At the DFT-r2SCAN level, YTi6Ge4 in R-3m, No. 166 shows a resistivity times mean free path along worst axis of 38.5 ×10⁻¹⁶ Ω m² and a spin polarisation of current of -22 %.
According to DFT-r2SCAN, Cs2AgPu3O12 in R-3m, No. 166 has an effective density of valence states at 300 K of 6e+20 per cm³, a distance to the next valence band of its spin of 0.00 eV and a distance to the valence top of the other spin of 0.02 eV.
According to DFT-r2SCAN, Nb2V3Rh in P6_3/mmc, No. 194 has a colour CIELAB (L*) of 83, a colour CIELAB (a*) of -1, a colour CIELAB (b*) of 2 and a colour CIELAB (C*) of 2.
At the r2SCAN+rVV10 level, Rb3Y2ScSe6 in C2/m shows a mean Bader charge (Rb) of 0.78 e, a mean Bader charge (Y) of 1.97 e, a mean Bader charge (Sc) of 1.84 e and a mean Bader charge (Se) of -1.36 e.
According to r2SCAN+rVV10, CsCuCl2 in R-3m has a quadrupole coupling size (Cu) of 46.9 MHz, a highest NQR line (Cu) of 23.5 MHz, a field gradient Vzz (Cl) of 10.1 ×10²¹ V/m², a field gradient's asymmetry (Cl) of 0.00, a quadrupole coupling size (Cl) of 20.0 MHz and a highest NQR line (Cl) of 9.99 MHz.
According to r2SCAN+U, CuHfF6 in I4/mmm, No. 139 has a largest spin moment within a sphere of 0.85 μB.
At the DFT-r2SCAN level, Zr2Ni9Ga in P4/mmm, No. 123 (remark: metallic, and in good metals electrons carry most of the heat) shows a bulk over shear modulus of 2.23, a longitudinal sound speed of 5.89 km/s, a transverse sound speed of 3.12 km/s, a mean sound speed of 3.49 km/s, a Debye temperature of 451 K and a minimum lattice thermal conductivity of 1.3 W/(m K).
According to DFT-r2SCAN, Li3Tl3PdO8 in R-3m, No. 166 has a mean Bader basin volume (Li) of 3.3 Å³, a mean Bader basin volume (Tl) of 16.0 Å³, a mean Bader basin volume (Pd) of 10.6 Å³ and a mean Bader basin volume (O) of 14.1 Å³.
At the r2SCAN+rVV10 level, UOBr4 in I4/m, No. 87 shows a theoretical band gap of 1.08 eV.
At the DFT-r2SCAN level, NiAuZn2 in P4/mmm, No. 123 shows a states at the Fermi level of 0.38 per eV per atom.
According to r2SCAN+rVV10, C5H9NO2 in P212121 has a nearest neighbours (H–N) of 1.02 Å, a nearest neighbours (C–H) of 1.09 Å and a nearest neighbours (C–O) of 1.24 Å.
According to DFT-r2SCAN, YScMo2 in P4mm has an electrons per atom (filled shells, Y 4d) of 2.2, a band centre from the Fermi level (filled shells, Y 4d) of -1.33 eV, an electrons per atom (filled shells, Sc 3d) of 1.7, a band centre from the Fermi level (filled shells, Sc 3d) of -1.29 eV, an electrons per atom (filled shells, Mo 4d) of 5.3 and a band centre from the Fermi level (filled shells, Mo 4d) of -2.02 eV.
At the r2SCAN+rVV10 level, RhBi2 in Pnnm, No. 58 shows a mean Bader charge (Rh) of -0.54 e and a mean Bader charge (Bi) of 0.27 e.
According to DFT-r2SCAN, NaLi2Cl3 in I4/mmm, No. 139 has an electron density of states mass of 0.45 m_e, an effective density of conduction states at 300 K of 7.6e+18 per cm³, a distance to the next conduction band of 2.11 eV, a hole mass of 2.4 m_e, a hole density of states mass of 5.8 m_e and an effective density of valence states at 300 K of 3.5e+20 per cm³.
According to DFT-r2SCAN, ZrNbO4F in P222_1, No. 17 has an electrons per atom (filled shells, F 2p) of 5.5 and a band centre from the valence band top (filled shells, F 2p) of -4.91 eV.
According to DFT-r2SCAN, Li2RhOsO6 in R3, No. 146 has a states at Fermi level with spin-orbit coupling of 0.36 per eV per atom and a cohesive energy with spin-orbit coupling of 4.74 eV/atom.
At the r2SCAN+U shifted to the HSE06 gap level, Cs2Fe(CO3)2 in C2/m, No. 12 shows an onset of direct absorption at 1 per μm of 5.19 eV, a theoretical onset above band gap of 1.17 eV, an onset of direct absorption at 10 per μm of 5.35 eV, a direct absorption at 589 nm of 0.00 per μm and an efficiency of an ideal solar cell 0.5 μm thick by direct absorption of 0.0 %.
According to DFT-r2SCAN, ScZr2Rh9 in P4/mmm, No. 123 has a resistivity times mean free path along worst axis of 8.63 ×10⁻¹⁶ Ω m².
According to r2SCAN+rVV10, the 119Sn Mössbauer spectrum of In2SnBi in P4mm, No. 99 has an isomer shift against CaSnO3 or SnO2 (Sn) of 2.98 mm/s, a quadrupole splitting (Sn) of -0.33 mm/s, a field gradient Vzz (Sn) of 4.03 ×10²¹ V/m² and a field gradient's asymmetry (Sn) of 0.00.
At the r2SCAN shifted to the HSE06 gap level, La2HfO5 in C2/c, No. 15 shows an onset of direct absorption at 1 per μm of 5.27 eV, a theoretical onset above band gap of 0.42 eV, an onset of direct absorption at 10 per μm of 5.92 eV, a direct absorption at 589 nm of 0.00 per μm and an efficiency of an ideal solar cell 0.5 μm thick by direct absorption of 0.0 %.
At the r2SCAN+rVV10 level, La3SbN in P4/mbm shows an interband ε2 (3 eV) of 9.2 and an interband ε2 (5 eV) of 9.3.
At the r2SCAN+U level, CsKPuCl6 in Cc shows a magnetisation of 0.16 T.
According to DFT-r2SCAN, Ag6ZnGa in P-1 has a quadrupole coupling size (Ga) of 36.0 MHz and a highest NQR line (Ga) of 18.0 MHz.
At the r2SCAN+rVV10 level, NaCe5Te8 in I-4, No. 82 shows an electron density of states mass of 21 m_e, an effective density of conduction states at 300 K of 2.4e+21 per cm³, a distance to the next conduction band of its spin of 0.00 eV, a distance to the conduction bottom of the other spin of 0.00 eV, a hole density of states mass of 19 m_e and an effective density of valence states at 300 K of 2.1e+21 per cm³.
According to r2SCAN shifted to the HSE06 gap, Ba2CaZn3F12 in R-3m, No. 166 has a refractive index at long wavelengths of 1.51, an electronic permittivity of 2.27, a refractive index at 589 nm of 1.52, a birefringence at long wavelengths of 0.009, a birefringence at 589 nm of 0.009 and a Abbe number of 90.
According to r2SCAN+rVV10, C10H5F3N4S in P-1, No. 2 has an electrons per atom (filled shells, S 3p) of 3.8, a band centre from the valence band top (filled shells, S 3p) of -2.57 eV, an electrons per atom (filled shells, F 2p) of 5.1 and a band centre from the valence band top (filled shells, F 2p) of -6.73 eV.
According to r2SCAN+U, Na2MnFe2(PO4)3 in C2/c, No. 15 has an electron mass (along b) of 5.6 m_e and an electron mass (along c) of 20 m_e.
According to r2SCAN shifted to the HSE06 gap, Ba4InIrO8 in Cmmm, No. 65 has a theoretical onset above band gap of 0.11 eV, an onset of direct absorption at 10 per μm of 2.52 eV, a direct absorption at 589 nm of 1.4 per μm and an efficiency of an ideal solar cell 0.5 μm thick by direct absorption of 11.0 %.
At the DFT-r2SCAN level, YAuIn2 in P4/mmm, No. 123 shows an interband ε2 (3 eV) of 9.1 and an interband ε2 (5 eV) of 7.0.
At the DFT-r2SCAN level, TiFe4Ga in F-43m shows a formation energy of -0.13 eV/atom.
At the DFT-r2SCAN level, MoSi2-type HfPd2 shows a volume of 16.8 Å³/atom.
According to r2SCAN+rVV10, Ba3Sb2S7 in C2/c, No. 15 has an energy above hull of 0.0 meV/atom, a cohesive energy of 4.28 eV/atom, a density of 4.21 g/cm³ and a formation energy with spin-orbit coupling of -1.461 eV/atom.